Calculated properties

- B2 Mg0.5Hg0.5: DFT-r2SCAN magnetic moment 0.0 μB per atom